Formula	Functional	Remark	Result
Cu adatom at a close-packed step on Cu(100) with Ag at alternate step-edge sites	transition-state theory on r2SCAN+rVV10	this method missed its lab check on barriers; the adatom is metastable, as it's lower once it enters or rearranges the surface; the added element's arrangement is assumed; the prefactor is assumed, and may be tenfold off	exchange-mediated step-descent rate per path, 25 °C 9.5e+07 s⁻¹; exchange-mediated step-descent rate per path, 100 °C 7.9e+08 s⁻¹; exchange-mediated step-descent rate per path, 250 °C 8.9e+09 s⁻¹; exchange-mediated step-descent rate per path, 400 °C 3.4e+10 s⁻¹
a single Ir adatom at an A step (with a square microfacet), with Mn in every second site of its edge, of Ir(111)	transition-state theory on PBEsol	the same calculation in r2SCAN+rVV10 missed its lab check on barriers; the adatom is metastable, as it's lower once it enters or rearranges the surface; the added element's arrangement is assumed; the prefactor is assumed, and may be tenfold off	exchange-mediated step-descent rate per path, 25 °C 6.4e+10 s⁻¹; exchange-mediated step-descent rate per path, 100 °C 1.4e+11 s⁻¹
a single Mo adatom at a close-packed step, with Ta in every second site of its edge, of Mo(110)	transition-state theory on r2SCAN+rVV10	this method missed its lab check on barriers; the slab's magnetism may be an artefact; the added element's arrangement is assumed; the prefactor is assumed, and may be tenfold off	exchange-mediated step-descent rate per path, 25 °C 0.086 s⁻¹; exchange-mediated step-descent rate per path, 100 °C 42 s⁻¹; exchange-mediated step-descent rate per path, 250 °C 49000 s⁻¹; exchange-mediated step-descent rate per path, 400 °C 2.5e+06 s⁻¹
single Rh adatom at a B-type step on Rh(111) with Mg in every other edge site	transition-state theory on r2SCAN+rVV10 with PBEsol's prefactor	this method missed its lab check on barriers; the adatom is metastable, as it's lower once it enters or rearranges the surface; the slab's magnetism may be an artefact; the added element's arrangement is assumed; the prefactor is assumed, and may be tenfold off	exchange-mediated step-descent rate per path, 25 °C 1.4e+06 s⁻¹; exchange-mediated step-descent rate per path, 100 °C 2.5e+07 s⁻¹; exchange-mediated step-descent rate per path, 250 °C 6.5e+08 s⁻¹; exchange-mediated step-descent rate per path, 400 °C 3.9e+09 s⁻¹
a single Ru adatom at a B step (with a triangular microfacet), with Cu in every third site of its edge, of Ru(0001)	transition-state theory on RPBE with PBEsol's prefactor	the same calculation in r2SCAN+rVV10 missed its lab check on barriers; functionals disagree on its spin; the added element's arrangement is assumed; the prefactor is assumed, and may be tenfold off	exchange-mediated step-descent rate per path, 25 °C 9.9e+07 s⁻¹; exchange-mediated step-descent rate per path, 100 °C 8e+08 s⁻¹; exchange-mediated step-descent rate per path, 250 °C 8.8e+09 s⁻¹; exchange-mediated step-descent rate per path, 400 °C 3.3e+10 s⁻¹
single iridium adatom at an A-type step, with its square microfacet, on Co(0001)	transition-state theory on RPBE	the same calculation in r2SCAN+rVV10 missed its lab check on barriers; the prefactor is assumed, and may be tenfold off	exchange-mediated step-descent rate per path, 25 °C 7.2e+09 s⁻¹; exchange-mediated step-descent rate per path, 100 °C 2.2e+10 s⁻¹; exchange-mediated step-descent rate per path, 250 °C 7.8e+10 s⁻¹